First-principles data

- double perovskite Ca2ScSbO6, (11-3) facet: r²SCAN E_surf 1.49 J m-2
- ordered Ga0.5Al0.5O (space group Ima2), (112) facet: r²SCAN E_surf 0.71 J m-2
- Li2BaMnV2O8 (space group P-3), (01-11) surface: r2SCAN+U E_surf 0.66 J m-2
- Na2Sr2Ag15 (space group R-3m), (01-12) surface: r²SCAN E_surf 0.76 J m-2
- ThCr2Si2-type SmCo2P2, (001) facet: r²SCAN E_surf 1.40 J m-2
- Y3RuO6 (space group R-3), (21-31) facet: r²SCAN (remark: may be polar) E_surf 1.29 J m-2
- BaHgO2 (space group R-3m), (01-12) facet: r2SCAN+rVV10 E_surf 0.40 J m-2
- Ca2ScNbO6 (space group P21/c), (11-3) facet: r²SCAN E_surf 1.34 J m-2
- Hf2Si (space group I4/mcm), (103) facet: r²SCAN E_surf 2.50 J m-2
- Y2Ni4AlSi3 (space group P-4m2), (104) surface, no spin: GGA-PBEsol E_surf 1.96 J m-2
- Lu3NiGa5 (space group P-62m), (10-10) facet, NSP calculation: r²SCAN E_surf 1.43 J m-2
- κ-Hf9W4Co, (0001) facet, NSP calculation: r²SCAN E_surf 2.42 J m-2
- NiPdTe (space group P4/nmm), (001) facet, NSP calculation: r²SCAN E_surf 0.45 J m-2
- ilmenite-type MnGeO3 (space group R-3), (0001) surface: r²SCAN E_surf 0.79 J m-2
- MgHgSn2As4 (space group I-4), (101) facet: r2SCAN+rVV10 E_surf 0.73 J m-2
- spinel ZnGa2O4, (100) facet: r²SCAN E_surf 1.38 J m-2